Simulation summary

orthorhombic La₅In₂Si₂ (space group Cmce, orthorhombic); r2SCAN meta-GGA; formation energy per atom -0.64 eV/atom
cubic YCu₂Al (space group Fm-3m, cubic); r2SCAN meta-GGA; formation energy per atom -0.36 eV/atom
Mg4Rh7Ge6 (space group Im-3m); r2SCAN meta-GGA; formation energy per atom -0.59 eV/atom
Cu8Sn (space group I4/mmm); r2SCAN meta-GGA; formation energy per atom 0.04 eV/atom
tetragonal CdMnGeCl₆ (space group P4₂nm, tetragonal); r2SCAN+U+rVV10; formation energy per atom -1.24 eV/atom
orthorhombic ScRhIn₂ (space group Cmcm, orthorhombic); r2SCAN meta-GGA; formation energy per atom -0.63 eV/atom
Re4Xe3O10F14 (space group P-1); r2SCAN+rVV10; formation energy per atom -1.66 eV/atom
La4MgFe (space group Immm); r2SCAN meta-GGA; formation energy per atom 0.06 eV/atom